Crystal; Space group; measured; Theory; Result
β-Bi2O3; -; Bi2O3 (P21/c): formation enthalpy = -577 kJ/mol (298 K); r²SCAN+rVV10; formation energy per atom -1.3 eV/atom
monoclinic Na2La2O2Br5; C2/m; -; hybrid DFT (HSE06); calculated direct band gap 3.75 eV